Computed values

According to SCAN, antiperovskite GaCr3N has a density of states within about 0.2 eV of the Fermi energy of 0.889 states/eV per atom. At the PBE level, hexagonal Mg2Ni (P6222) (at 15 GPa) shows an a-axis lattice constant of 4.921 Å, a lattice constant c of 12.52 Å, a ρ of 4.073 g/cc, an avg. NN distance rNN of 2.512 Å, a shortest Ni–X distance (X in the first shell) of 2.461 Å and a longest Ni–X distance (X = first-shell neighbor) of 2.553 Å. Experimentally, Mg2Ni (Ca, P6222) at ambient pressure has a = 5.18, c = 13.19 Å. Experimentally, Mg2Ni (Mg2Ni type, P6222) at ambient pressure has a density of 3.46 g/cm³. According to AM05, a 2D form of ordered SiAs0.5P0.5 (under an in-plane biaxial strain of -2%) has a VBM depth below vacuum of 5.34 eV. According to revTPSS, ordered Ga0.5Al0.5As0.5Sb0.5 (R3m, No. 160) (remark: doubtful: it includes the strain energy of another functional's geometry) has an enthalpy of formation of -0.20 eV per atom. At the PBE+rVV10L level, Ni3PdGe2Si2 (Pm, No. 6) (ε_biax = +2.4% in the (100) plane, all other strains zero) (remark: doubtful) shows a total energy per atom referenced to zero strain of 14.77 meV per atom. At the PBE level, Ti2Ni2N3F3 (R3, No. 146) shows an enthalpy of formation of -1.36 eV per atom. According to MACE-MPA-0 (machine-learned potential), AlMnLa2O6 (P4/mmm, No. 123) (at 4 gigapascals) has a volume of 11.4 Å^3/atom. According to LDA, 1T-TaSe2 has a density of states within about 0.2 eV of the Fermi energy of 0.492 states/eV per atom and a mean carrier speed at the Fermi energy of 5.665 10⁵ m/s.